Computed values

| crystal | symmetry | theory | DOS within ~0.2 eV of E_F [states/eV per atom] |
|---|---|---|---|
| Nb4Ag | Fmmm | BLYP | 0.868 |